DFT results

When ZnPt(NH$_{3}$)$_{4}$(C$_{2}$O$_{4}$)$_{2}$·4H$_{2}$O [Immm, #71] is calculated with r2SCAN+rVV10, the dE_g/dP is -150 meV/GPa, the calculated dE_g/d ln V is 4.85 eV, the calculated volume deformation potential of the minimum direct band gap is 4.84 eV and the bulk modulus is 32.3 GPa.

We ran r2SCAN+U on Ni$_{2}$V$_{4}$O$_{9}$ [Cc, #9] and found that its dE_g/dP is -7.6 meV/GPa, its calculated dE_g/d ln V is 1.60 eV, its calculated volume deformation potential of the minimum direct band gap is 1.82 eV, its d ln M/d ln V is 0.19 and its bulk modulus is 211 GPa.